First-principles data

Calculations on orthorhombic Na3O(NO2) in Amm2, No. 38 with r2SCAN yield a ΔE_f of -1.06 eV per atom.